Computed values

compound	functional	remark	log10(k$_f$/s⁻¹) at 200 °C	log10(k$_f$/s⁻¹) at 300 °C	log10(k$_f$/s⁻¹) at 400 °C	log10 of the reverse reaction rate per site in s⁻¹ at unit coverages and 300 °C
dissociation of adsorbed Ti(NH)I$_2$ into adsorbed TiNI$_2$ and H on the N/Ti-terminated TiN(100) surface	harmonic transition-state theory on rev-vdW-DF2	this method missed its lab check on barriers	0.5	2.5	4.0	8.6